Simulation summary

Task: estimate the r2SCAN+rVV10 result for Si3H8 adsorbed on Cl-terminated Si0.5Ge0.5(100)-(2×1) (one Cl per dimer atom) (1.22 nm² cell) (remark: one random arrangement of the alloy).
Answer: shortest distance from the molecule's Si to the surface's Cl 3.79 Å